First-principles data

Q: What does HSE give for In8P3As5 (space group Pm) (Pm order with 46% unlike pairs) (remark: doubtful: it includes the strain energy of another functional's geometry)?
A: The E_rel (reference: Amm2 ordering, 42% unlike pairs) is -0.503 meV atom⁻¹.